* CrFe4Rh (space group F-43m), +1.5% biaxial strain in the (001) plane: PBEsol+DMFT calculated energy gap 0.00 eV